Calculated properties

formula & symmetry & system & functional & remark & result \\
\hline
In2Al5P4As3 & R3m & - & MN15 & - & calculated direct band gap 3.309 eV \\
SnPTe3 & P21/m & - & r2SCAN & - & E$_{form}$ 0.01 eV/atom \\
Ruddlesden-Popper strontium orthotitanate & - & - & WC & doubtful & m$_e$* 0.59 m₀ \\
Ta$_2$NbMoSe$_8$ & Pmm2 & - & r²SCAN-L & doubtful: it includes the strain energy of another functional's geometry & E$_{form}$ -0.85 eV/atom \\
TaCoCu$_4$ & F$\bar{4}$3m & - & PBEsol & without LO-TO splitting & maximum zone-center phonon frequency (no LO-TO splitting) 424 1/cm \\
MnCo$_2$B$_4$ & Immm & spins up-up-down-down & r2SCAN & - & calculated band-gap energy 0.00 eV \\
Ti5Pd2 & I4/mmm & - & PBEsol & - & volume per atom 15.8 Å³/atom \\
Al$_4$SnSe$_8$ & R3m & - & r2SCAN & - & E$_{form}$ -0.83 eV/atom \\
AgAu$_2$Fe$_4$ & Cmmm & - & PBEsol & - & average DOS within approximately ±0.2 eV of the Fermi level 0.865 states/eV per atom; DOS spin polarization near E$_F$ -50.88 %; max. atomic spin moment m$_s$ 2.528 μ_B \\
CeNi2P2 & I4/mmm & - & r²SCAN-L & doubtful: the average over energy may be far from the value at the Fermi level itself, and can even change the other way & average DOS within approximately ±0.2 eV of the Fermi level 1.159 states/eV per atom \\
W$_3$Ti$_2$Si$_2$C$_7$ & R3m & at 3 GPa & optB88-vdW & doubtful: the average over energy may be far from the value at the Fermi level itself, and can even change the other way & average DOS within approximately ±0.4 eV of the Fermi level 0.406 states/eV per atom \\
SrAg6As2 & P4/mmm & at 3 GPa & r2SCAN & - & volume per atom 19.4 Å³/atom \\
CoPt$_2$Ni$_8$ & C2/m & +1% biaxial strain in the (010) plane, other dimensions held & r2SCAN & - & magnetic moment per atom 0.77 μB per atom \\
CoPtNi2Si4 & I4mm & - & PET-OMat-S (machine-learned potential) & - & lowest zone-center optical phonon frequency (negative if imaginary) 80.00 1/cm \\
MnRu$_2$Ga & R$\bar{3}$m & +0.75% biaxial strain in the (10-10) plane & PET-OMat-S (machine-learned potential) & - & energy relative to the unstrained structure 1.874 meV atom⁻¹; average in-plane normal stress (+ tensile, − compressive) 2.951 GPa \\
Rb2AgCuTe2 & P-6m2 & - & HSE06 & - & calculated direct band gap 1.259 eV; orientationally averaged effective hole mass (harmonic average) 0.227 m₀ \\